Calculated properties

According to DLPNO-CCSD(T)/CBS//B3LYP-D4 plus ωB97M-V/SMD solvation, the aqueous reaction NH3 + Si(OH)3(SiH3) → Si(OH)3(NH2) + SiH4 (undissociated molecules at 1 mol/L in pure water, no explicit solvent) (remark: checked against only a few measurements) has a free energy of reaction ΔGr (T = 25 °C) of -80.9 kJ/mol.
At the PBE0-D3(BJ)/SMD//B3LYP-D4 level, the V(O)(OH)2(OV(O)(OH)2) → V(O)(OH)2(OP(O)(OH)2) step in water (H3PO4 consumed, V(O)(OH)3 produced) (undissociated molecules at 1 mol/L in pure water, no explicit solvent) (remark: checked against only a few measurements) shows a free energy of reaction ΔGr (T = 25 °C) of 7.1 kJ/mol.
At the DLPNO-CCSD(T)/CBS//B3LYP-D4 plus ωB97M-V/SMD solvation level, the aqueous reaction NH3 + Si(OH)3(OSiH3) → Si(OH)3(NH2) + SiH3(OH) (undissociated molecules at 1 mol/L in pure water, no explicit solvent) (remark: checked against only a few measurements) shows a free energy of reaction ΔGr (T = 25 °C) of 52.0 kJ/mol.
According to PBE0-D3(BJ)/SMD//B3LYP-D4, the aqueous reaction HF + SiH2(OH)(OSiH3) → SiH2F(OH) + SiH3(OH) (undissociated molecules at 1 mol/L in pure water, no explicit solvent) (remark: checked against only a few measurements; the continuum hydrates HF too weakly) has a free energy of reaction ΔGr (T = 25 °C) of -26.6 kJ/mol.
According to DLPNO-CCSD(T)/CBS//B3LYP-D4 plus ωB97M-V/SMD solvation, the solution-phase reaction Si(NH2)2(SiH3)(NHSiH3) + H3PO4 → SiH3(NH2) + Si(NH2)2(SiH3)(OP(O)(OH)2) with water as the solvent (undissociated molecules at 1 mol/L in pure water, no explicit solvent) (remark: checked against only a few measurements) has a free energy of reaction ΔGr (T = 25 °C) of -59.8 kJ/mol.
At the ωB97M-V/SMD//B3LYP-D4 level, the aqueous reaction CH3C(O)OOH + SiH(OSiH3)3 → CH3COOH + Si(OH)(OSiH3)3 (undissociated molecules at 1 mol/L in pure water, no explicit solvent) (remark: checked against only a few measurements) shows a free energy of reaction ΔGr (T = 25 °C) of -446.1 kJ/mol and an electronic reaction energy ΔE of -455.8 kJ/mol.
At the DLPNO-CCSD(T)/CBS//B3LYP-D4 plus ωB97M-V/SMD solvation level, the solution-phase reaction Si(OH)(CH3)3 + H3PO4 → Si(CH3)3(OP(O)(OH)2) + H2O (solvent: water) (undissociated molecules at 1 mol/L in pure water, no explicit solvent) (remark: checked against only a few measurements) shows a free energy of reaction ΔGr (T = 25 °C) of -10.9 kJ/mol.
At the LC-ωPBE-D3(BJ)/SMD//B3LYP-D4 level, the process HCl + As(OH)2(OAs(OH)2) → AsCl(OH)2 + As(OH)3 in the aqueous phase (undissociated molecules at 1 mol/L in pure water, no explicit solvent) (remark: checked against only a few measurements) shows a free energy of reaction ΔGr (T = 25 °C) of -29.6 kJ/mol.
According to DLPNO-CCSD(T)/CBS//B3LYP-D4 plus ωB97M-V/SMD solvation, the aqueous reaction H2O + SiF(OH)2(CH2SiH3) → SiH3(CH3) + SiF(OH)3 (undissociated molecules at 1 mol/L in pure water, no explicit solvent) (remark: checked against only a few measurements) has a free energy of reaction ΔGr (T = 25 °C) of -92.0 kJ/mol.
At the ωB97M-V/C-PCM//B3LYP-D4 level, the aqueous reaction CH3C(O)OOH + SiH(OH)(GeH3)(SiH3) → CH3COOH + Si(OH)2(GeH3)(SiH3) (undissociated molecules at 1 mol/L in pure water, no explicit solvent) (remark: checked against only a few measurements) shows a free energy of reaction ΔGr (T = 25 °C) of -431.9 kJ/mol.
At the r2SCAN-D4/SMD//B3LYP-D4 level, the formation of SiH2F(OH) and SiH(OH)3 from HF and Si(OH)3(SiH2OH) in aqueous solution (undissociated molecules at 1 mol/L in pure water, no explicit solvent) (remark: checked against only a few measurements; the continuum hydrates HF too weakly) shows a free energy of reaction ΔGr (T = 25 °C) of -163.2 kJ/mol.
According to DLPNO-CCSD(T)/CBS//B3LYP-D4 plus ωB97M-V/SMD solvation, the formation of CH3COOH and SiH2(OH)(OSiH2OH) from CH3C(O)OOH and SiH2(OH)(SiH2OH) in aqueous solution (undissociated molecules at 1 mol/L in pure water, no explicit solvent) (remark: checked against only a few measurements) has a free energy of reaction ΔGr (T = 25 °C) of -581.5 kJ/mol.
According to ωB97M-V/SMD//B3LYP-D4, the formation of H2O and Si(OH)4 from H2O2 and SiH(OH)3 in aqueous solution (undissociated molecules at 1 mol/L in pure water, no explicit solvent) (remark: checked against only a few measurements) has a free energy of reaction ΔGr (T = 25 °C) of -445.9 kJ/mol and an electronic reaction energy ΔE of -464.2 kJ/mol.
At the PBE0-D3(BJ)/SMD//B3LYP-D4 level, the aqueous reaction Si(CH3)3(OSi(CH3)2(OSi(CH3)3)) + H2O → Si(OH)(CH3)3 + Si(CH3)3(OSi(OH)(CH3)2) (undissociated molecules at 1 mol/L in pure water, no explicit solvent) (remark: checked against only a few measurements) shows a free energy of reaction ΔGr (T = 25 °C) of 6.9 kJ/mol.
According to ωB97M-V/SMD//B3LYP-D4, the formation of H2O and Al(OH)2(OSbH2)(H2O) from H2O2 and Al(OH)2(SbH2)(H2O) in aqueous solution (undissociated molecules at 1 mol/L in pure water, no explicit solvent) (remark: checked against only a few measurements) has a free energy of reaction ΔGr (T = 25 °C) of -433.0 kJ/mol and an electronic reaction energy ΔE of -446.5 kJ/mol.
At the DLPNO-CCSD(T)/CBS//B3LYP-D4 plus ωB97M-V/SMD solvation level, the formation of NH3 and InCl(OH)2(H2O) from HCl and In(OH)2(NH2)(H2O) in aqueous solution (undissociated molecules at 1 mol/L in pure water, no explicit solvent) (remark: checked against only a few measurements) shows a free energy of reaction ΔGr (T = 25 °C) of -53.9 kJ/mol.
According to ωB97M-V/C-PCM//B3LYP-D4, the aqueous reaction Si(OCH3)3(CH2OC(O)(CH2CH2CH3)) + H2O → Si(OH)(OCH3)2(CH2OC(O)(CH2CH2CH3)) + CH3OH (undissociated molecules at 1 mol/L in pure water, no explicit solvent) (remark: checked against only a few measurements) has a free energy of reaction ΔGr (T = 25 °C) of -15.6 kJ/mol.
At the DLPNO-CCSD(T)/CBS//B3LYP-D4 plus ωB97M-V/SMD solvation level, the formation of GeH4 and GeCl(OH)2(GeH3) from HCl and Ge(OH)2(GeH3)2 in aqueous solution (undissociated molecules at 1 mol/L in pure water, no explicit solvent) (remark: checked against only a few measurements) shows a free energy of reaction ΔGr (T = 25 °C) of -57.6 kJ/mol.
According to ωB97M-V/C-PCM//B3LYP-D4, the SiF3(OAs(OH)2) → SiF3(OP(O)(OH)2) step in water (H3PO4 consumed, As(OH)3 produced) (undissociated molecules at 1 mol/L in pure water, no explicit solvent) (remark: checked against only a few measurements) has a free energy of reaction ΔGr (T = 25 °C) of 20.1 kJ/mol.
According to DLPNO-CCSD(T)/CBS//B3LYP-D4 plus ωB97M-V/SMD solvation, the aqueous reaction CH3COOH + Si(OH)(OSiH3)3 → Si(OSiH3)3(OC(O)(CH3)) + H2O (undissociated molecules at 1 mol/L in pure water, no explicit solvent) (remark: checked against only a few measurements) has a free energy of reaction ΔGr (T = 25 °C) of 20.6 kJ/mol.
According to r2SCAN-D4/SMD//B3LYP-D4, the formation of SiH3(OH) and SiF3(OH) from SiF3(OSiH3) and H2O in aqueous solution (undissociated molecules at 1 mol/L in pure water, no explicit solvent) (remark: checked against only a few measurements) has a free energy of reaction ΔGr (T = 25 °C) of 0.1 kJ/mol.
According to DLPNO-CCSD(T)/CBS//B3LYP-D4 plus ωB97M-V/SMD solvation, the solution-phase reaction H3PO4 + InCl2(AsH2)(H2O) → P(O)(OH)2(OInCl2(H2O)) + AsH3 (solvent: water) (undissociated molecules at 1 mol/L in pure water, no explicit solvent) (remark: checked against only a few measurements) has a free energy of reaction ΔGr (T = 25 °C) of 8.5 kJ/mol.
At the PBE0-D3(BJ)/SMD//B3LYP-D4 level, the formation of SiH3(OH) and GeF(OH)3 from H2O and GeF(OH)2(OSiH3) in aqueous solution (undissociated molecules at 1 mol/L in pure water, no explicit solvent) (remark: checked against only a few measurements) shows a free energy of reaction ΔGr (T = 25 °C) of -3.7 kJ/mol.
According to ωB97M-V/SMD//B3LYP-D4, the solution-phase reaction H2SO4 + Si(OH)4 → H2O + Si(OH)3(OS(O)2(OH)) with water as the solvent (undissociated molecules at 1 mol/L in pure water, no explicit solvent) (remark: checked against only a few measurements) has a free energy of reaction ΔGr (T = 25 °C) of 14.4 kJ/mol and an electronic reaction energy ΔE of -3.3 kJ/mol.